First-principles data

## Cu2GaGe [P2_1/m, no. 11], nonmagnetic calculation
r2SCAN results
V/N: 15.5 Å^3/atom

## W2Fe3Si [P6_3/mmc, no. 194]
r2SCAN results
V/N: 12.6 Å^3/atom

## DyV8O12 [I4_1/amd, no. 141]
r²SCAN+U results
V/N: 11.3 Å^3/atom

## Sn2SiO6 [P2_12_12, no. 18]
r²SCAN+rVV10 results
V/N: 10.4 Å^3/atom

## Ba3Cu2O5 [Immm, no. 71]
r2SCAN results
V/N: 16.2 Å^3/atom

## GaAlBN3 [Cc, no. 9]
r2SCAN results
V/N: 10.3 Å^3/atom

## Y2MgMoO6 [P2_1/c, no. 14]
r2SCAN results
V/N: 11.7 Å^3/atom

## MgGeTeO6 [P312, no. 149]
r²SCAN+U+rVV10 results
V/N: 10.7 Å^3/atom

## PbPtSe [P2_13, no. 198]
r2SCAN results
V/N: 22.2 Å^3/atom

## GeIr2O5 [Pmc2_1, no. 26]
r2SCAN results
V/N: 11.6 Å^3/atom

## Ru6Si [P6_3/m, no. 176]
r2SCAN results
V/N: 13.3 Å^3/atom

## Mg3AgSb3 [P21]
r²SCAN+rVV10 results
V/N: 27.2 Å^3/atom